| Compound | Symmetry | Case | Theory | Remark | Result |
|---|---|---|---|---|---|
| monoclinic ordered CuGe0.5Sn1.5O3 | Cm | - | DFT (r2SCAN) | doubtful: the gap is so narrow that the bands may be inverted | hole effective mass (harmonic mean over directions) 2.737 m_e |
| monoclinic Ca2SiO4 (dicalcium silicate) | P21/m | - | TM | doubtful | hole effective mass (harmonic mean over directions) 2.699 m_e |
| KOsF6 | R-3 | - | DFT (PBEsol) | doubtful | hole effective mass (harmonic mean over directions) 6.668 m_e |
| trigonal Ba2 Pb1 Te3 | P-3m1 | +2% biaxial strain in the (0001) plane, other dimensions held | DFT (PBEsol) | - | hole effective mass (harmonic mean over directions) 0.532 m_e; ΔE vs. the undeformed cell 6.929 meV per atom; mean in-plane stress σ_∥ (positive = tensile) 1.420 GPa |
| monoclinic Ca2 Cl2 O1 S1 | C2 | - | rSCAN | - | hole effective mass (harmonic mean over directions) 1.722 m_e |
| trigonal Bi2 Li2 Th1 | P-3m1 | at 1 GPa | TM | - | hole effective mass (harmonic mean over directions) 0.268 m_e |
| TiSnPtSe6 | Cm | - | r2SCAN+rVV10 | doubtful | hole effective mass (harmonic mean over directions) 0.517 m_e |
| monoclinic ordered Ca0.5Sr0.5O2 | C2/m | at 12 GPa | rSCAN | - | hole effective mass (harmonic mean over directions) 2.041 m_e |
| K4Sn4As2SbP | Cm | - | DFT (r2SCAN) | - | hole effective mass (harmonic mean over directions) 0.418 m_e |
| monoclinic C2H6Cd | P21/c | at 2 GPa | DFT (LDA) | doubtful | hole effective mass (harmonic mean over directions) 1.912 m_e |
| cubic F6 Sn1 Ti1 | Fm-3m | - | DFT (r2SCAN) | - | hole effective mass (harmonic mean over directions) 0.661 m_e; median energy of optical excitations 6.339 eV |
| monoclinic Al8 C2 O1 S7 | Cm | +1.5% biaxial strain in the (010) plane, other dimensions held | MS-PBEl | doubtful | hole effective mass (harmonic mean over directions) 0.918 m_e |